First-principles data

atomic C adsorbed on Ni-terminated δ-Ni2Si(100) (axes b < a < c) was studied in optB88-vdW//rev-vdW-DF2 (remark: the same calculation in rev-vdW-DF2 missed its lab check), where its E_f (vs. CH4(g), H2(g)) equals 2.58 eV.
Within r2SCAN+rVV10//rev-vdW-DF2, Al(CH3)Br on W(110) (remark: the same calculation in rev-vdW-DF2 missed its lab check; a bond is so stretched that an adsorbate may be little more than its pieces; some starts fell apart, so it may be short-lived) is found to have a formation energy ΔEf with respect to solid aluminum and gaseous HBr, CH4 and H2 of -2.93 eV.
SiClI on Si-terminated RhSi(011) in the MnP structure, indexed with b < a < c was studied in rev-vdW-DF2 (remark: this method missed its lab check), where its ΔE_form (ref. HCl(g), SiH4(g), HI(g), H2(g)) equals -3.06 eV.
Within r2SCAN+rVV10//rev-vdW-DF2, cyclo[CH2CH2CHCHCH2CHCHCH] adsorbed on Cu(111) (remark: the same calculation in rev-vdW-DF2 missed its lab check) is found to have an E_f (vs. CH4(g), H2(g)) of 8.82 eV.